First-principles data

MgSb2Se4 (C2/m, no. 12), free carriers (electrons)
functional: r2SCAN + spin-orbit coupling
remark: The undoped crystal's own electrons and holes change the coefficient by 10 μV/K or more up to 10¹⁸ per cm³ at 900 K, and the second set's often at heavier doping and lower temperature too. Those values hang on the gap, and on giving electrons and holes the same relaxation time. r2SCAN usually makes a gap too narrow. HSE06 gives these bands a gap of 1.21 eV
maximum power factor divided by relaxation time at room temperature with a Seebeck coefficient magnitude of at least 100 μV/K: 2.9 ×10¹⁰ W/(m K² s)
maximum power factor divided by relaxation time at 600 K with a Seebeck coefficient magnitude of at least 100 μV/K: 12 ×10¹⁰ W/(m K² s)

chalcopyrite As2CdSi
functional: HSE06 + spin-orbit coupling
intrinsic carrier conc. (T = 900 K): 1.8e+15 cm⁻³

BeHgSe2 (Pna21, no. 33)
functional: r²SCAN
⟨ε_static⟩: 13.9
mean energy ⟨ħω⟩ of the polar phonon modes: 20 meV
mean energy of the phonon modes ⟨E_ph⟩: 25 meV

La2ZnPtO6 (P21/c)
functional: r²SCAN
average on-site IFC (La): 175 N/m
average on-site IFC (Zn): 142 N/m
average on-site IFC (Pt): 639 N/m
average on-site IFC (O): 170 N/m

NNb (I41md, no. 109)
functional: r²SCAN
⟨ħω_LO⟩: 68 meV

Heusler AlHfPd2
functional: r²SCAN
√⟨u²⟩ per Cartesian component for Pd at 0 K: 0.047 Å
√⟨u²⟩ per Cartesian component for Hf at 0 K: 0.034 Å
√⟨u²⟩ per Cartesian component for Al at 0 K: 0.054 Å

Mg2ZrSnO6 (R3)
functional: r²SCAN
static dielectric constant κ: 14.1

ordered Ba0.8Ca0.2S (R-3m, no. 166)
functional: r2SCAN+rVV10
remark: without LO-TO splitting
highest-frequency Γ mode without LO–TO splitting: 279 1/cm

B2CaH16N4 (C2/m, no. 12)
functional: r2SCAN+rVV10
remark: without LO-TO splitting
highest-frequency Γ mode without LO–TO splitting: 3478 1/cm

CdSSe4Zn4 (Imm2, no. 44)
functional: r²SCAN
Kurtz–Perry effective second-harmonic generation coefficient d_KP: 18.5 pm/V
largest second-harmonic generation d coefficient for all-parallel polarisations: 25.5 pm/V
Miller's rule coefficient Δ: 0.129 pm/V

O4VZr (C2/m, no. 12), T = 600 K
functional: r2SCAN+U
lattice thermal conductivity along the a axis within a single 100 nm grain: 2.7 W m-1 K-1
b-axis κ_ph within one 100 nm crystallite: 3.2 W m-1 K-1
lattice thermal conductivity κ_L of an individual 100 nm crystallite along the c axis: 2.4 W m-1 K-1

Cu2Ga2SSe3 (C2, no. 5)
functional: r²SCAN
remark: signs depend on the cell's orientation
piezoelectric charge coefficient d34: 0.4 pC/N
piezoelectric charge coefficient d36: -0.1 pC/N

tetragonal spinel Cr2FeO4
functional: r2SCAN+U
√⟨u²⟩ per Cartesian component for Fe at 0 K: 0.044 Å
√⟨u²⟩ per Cartesian component for Cr at 0 K: 0.035 Å
√⟨u²⟩ per Cartesian component for O at 0 K: 0.050 Å

NiCu3 (Pm-3m), at 600 K
functional: r²SCAN
frequency at 50% cumulative lattice thermal conductivity: 141 1/cm
frequency at 90% cumulative lattice thermal conductivity: 206 1/cm

B5LaO9 (P21/c, no. 14)
functional: r²SCAN
energy above the convex hull: 0.0 meV atom⁻¹
atomization energy per atom: 6.89 eV atom⁻¹
crystal density: 3.75 g/cm³

CeCl6Cs2Na (Fm-3m, no. 225)
functional: r2SCAN+U
closest Ce–Cl contact distance: 2.74 Å
closest Na–Cl contact distance: 2.74 Å
closest Cs–Cl contact distance: 3.88 Å

Ge3O12Sr3Y2 (Ia-3d, no. 230)
functional: r²SCAN
ion-clamped dielectric constant: 3.36
ionic dielectric constant ε_ion: 7.17
index of refraction: 1.83
birefringence δ: 0.000
R (below E_g): 0.086
electronic polarisability: 29.6 Å³ per formula unit

double perovskite Ca2MnO6W
functional: r2SCAN+U and HSE06
static dielectric constant κ: 25.2

C13H14Cl2CoN2 (Imm2, no. 44)
functional: r2SCAN+rVV10 and HSE06
longitudinal e_max: 0.14 C/m²
maximum longitudinal piezoelectric strain constant: 5.3 pC/N
largest shear component of the piezoelectric strain tensor: 9.6 pC/N
absolute value of the hydrostatic piezoelectric charge coefficient: 5.0 pC/N
effective g_33 along the optimum direction: 168 mV m/N
maximum piezoelectric coupling k² for the thickness mode: 1.7 %

Ba2Mn2OSb2 (P63/mmc, no. 194), T = 600 K
functional: r2SCAN+rVV10
frequency at 50% cumulative lattice thermal conductivity: 52 1/cm
frequency at 90% cumulative lattice thermal conductivity: 90 1/cm

Ni7Zr2 (C2/m, no. 12)
functional: r²SCAN
Drude plasma energy: 3.3 eV
rms Fermi velocity: 0.27 ×10⁶ m/s
ω_log: 19 meV
ħω̄_2: 22 meV
Eliashberg function moment 2∫ω α²F(ω) dω: 100 meV²
energy below which phonons contribute 50% of the EPC constant λ: 19 meV

BLaN2 (P-1, no. 2), T = 300 K
functional: r²SCAN
cubic anharmonic force as a percentage of the harmonic force at classical thermal displacements: 12
100 × τ_4ph⁻¹/τ_total⁻¹ for heat-carrying modes: 5
coherence contribution to lattice thermal conductivity in percent: 6

AgAsNa2 (Cmcm, no. 63), free carriers (electrons)
functional: r2SCAN + spin-orbit coupling
remark: The undoped crystal's own electrons and holes change the coefficient by 10 μV/K or more up to 10¹⁸ per cm³ at 900 K, and the second set's often at heavier doping and lower temperature too. Those values hang on the gap, and on giving electrons and holes the same relaxation time. r2SCAN usually makes a gap too narrow. HSE06 gives these bands a gap of 1.22 eV
thermopower S with 1e+18 carriers/cm³ at room temperature: -442 uV/K
thermopower S with 1e+19 carriers/cm³ at room temperature: -249 uV/K
thermopower S with 1e+20 carriers/cm³ at room temperature: -97 uV/K
thermopower S with 1e+21 carriers/cm³ at room temperature: -33 uV/K

Sb2Zn (P21/c, no. 14)
functional: r2SCAN+rVV10 and r2SCAN
electron Fröhlich parameter α_e: 0.052
electron polaron binding energy E_p: 0.90 meV
polaron-renormalized electron effective mass: 0.13 m0
α_h: 0.082
hole polaron binding energy: 1.5 meV
effective mass of the hole polaron: 0.23 m0